Simulation summary

Crystal; System; Theory; Remark; ΔE vs. the polar structure [meV per 4-atom cell]
monolayer GeS in the SnS structure; at -1% biaxial strain, in a form with the cell's two metals shifted opposite ways, on the polar form's lattice; DFT-PBEsol; not checked against measurements; 78.23
an SnS-type monolayer of SnTe; at +2% strain along the armchair axis with the other axis held, in a form with no polar shift, on the polar form's lattice; r2SCAN+rVV10; not checked against measurements; 38.91
monolayer SnSe in the SnS structure; at +4% strain along the armchair axis with the other axis held, in a form with the cell's two metals shifted opposite ways, on the polar form's lattice; r2SCAN+rVV10; not checked against measurements; 95.61
an SnS-type monolayer of GeSe; at +4% strain along the zigzag axis with the other axis held, in a form with no polar shift, on the polar form's lattice; DFT-r2SCAN; not checked against measurements; 704.06
SnS monolayer (SnS structure type); at +4% strain along the armchair axis with the other axis held, in a form with the polar displacement turned along the zigzag axis, on the polar form's lattice; DFT (LDA); not checked against measurements; 22.52